Task: estimate the r2SCAN+rVV10 result for RbPBr3 (P-1, no. 2).
Answer: mean Bader charge on rubidium atoms 0.84 e, mean Bader charge on phosphorus atoms 0.61 e and mean Bader charge on bromine atoms -0.48 e

Task: estimate the r2SCAN meta-GGA result for Bi2InGaO6 (P2_1/c, no. 14).
Answer: mean Bader charge on bismuth atoms 1.94 e, mean Bader charge on indium atoms 1.94 e, mean Bader charge on gallium atoms 2.00 e and mean Bader charge on oxygen atoms -1.30 e

Q: What does r2SCAN meta-GGA give for YFeGa (C2/m, no. 12)?
A: The mean Bader charge on yttrium atoms is 1.53 e, the mean Bader charge on iron atoms is -0.70 e and the mean Bader charge on gallium atoms is -0.83 e.

Task: estimate the r2SCAN+rVV10 result for C16H14Cl2O3 (P2_1, no. 4).
Answer: mean Bader charge on carbon atoms 0.17 e, mean Bader charge on hydrogen atoms 0.10 e, mean Bader charge on oxygen atoms -1.20 e and mean Bader charge on chlorine atoms -0.27 e

Task: estimate the r2SCAN+U result for LiPu4F10 (P-1, no. 2).
Answer: mean Bader charge on lithium atoms 0.94 e, mean Bader charge on plutonium atoms 1.88 e and mean Bader charge on fluorine atoms -0.85 e

Q: What does r2SCAN+U give for YCrO3 (C2/c)?
A: The mean Bader charge on yttrium atoms is 2.23 e, the mean Bader charge on chromium atoms is 1.86 e and the mean Bader charge on oxygen atoms is -1.36 e.

Task: estimate the r2SCAN+U result for InCr(BF4)2 (C2/m).
Answer: mean Bader charge on indium atoms 0.76 e, mean Bader charge on chromium atoms 1.09 e, mean Bader charge on boron atoms 2.52 e and mean Bader charge on fluorine atoms -0.86 e

Q: What does r2SCAN+rVV10 give for CsAg5Cl8 (P-1, no. 2)?
A: The mean Bader charge on cesium atoms is 0.88 e, the mean Bader charge on silver atoms is 0.71 e and the mean Bader charge on chlorine atoms is -0.56 e.

Q: What does r2SCAN meta-GGA give for ScNi2Sn (P6_3/mmc, no. 194)?
A: The mean Bader charge on scandium atoms is 1.59 e, the mean Bader charge on nickel atoms is -0.77 e and the mean Bader charge on tin atoms is -0.05 e.

Q: What does r2SCAN+rVV10 give for Cs3CdI5 (Pnma, no. 62)?
A: The mean Bader charge on cesium atoms is 0.83 e, the mean Bader charge on cadmium atoms is 0.79 e and the mean Bader charge on iodine atoms is -0.65 e.

Task: estimate the r2SCAN meta-GGA result for CoGa2Se4 (I-4).
Answer: mean Bader charge on cobalt atoms 0.81 e, mean Bader charge on gallium atoms 1.06 e and mean Bader charge on selenium atoms -0.73 e

Q: What does r2SCAN meta-GGA give for Ni9Ge2S2 (I-4m2, no. 119)?
A: The mean Bader charge on nickel atoms is 0.10 e, the mean Bader charge on germanium atoms is 0.21 e and the mean Bader charge on sulfur atoms is -0.67 e.

Task: estimate the r2SCAN meta-GGA result for Cu3Au2Ga2 (C2/m, no. 12).
Answer: mean Bader charge on copper atoms 0.05 e, mean Bader charge on gold atoms -0.58 e and mean Bader charge on gallium atoms 0.51 e

Q: What does r2SCAN+rVV10 give for Cs3SnCl6 (P2_1/c, no. 14)?
A: The mean Bader charge on cesium atoms is 0.87 e, the mean Bader charge on tin atoms is 1.70 e and the mean Bader charge on chlorine atoms is -0.72 e.

Task: estimate the r2SCAN meta-GGA result for Sr8La3Ru3O21 (P1, no. 1).
Answer: mean Bader charge on strontium atoms 1.60 e, mean Bader charge on lanthanum atoms 2.13 e, mean Bader charge on ruthenium atoms 2.13 e and mean Bader charge on oxygen atoms -1.22 e

Q: What does r2SCAN+rVV10 give for Sr3BiAs (P21/c)?
A: The mean Bader charge on strontium atoms is 1.36 e, the mean Bader charge on bismuth atoms is -2.03 e and the mean Bader charge on arsenic atoms is -2.06 e.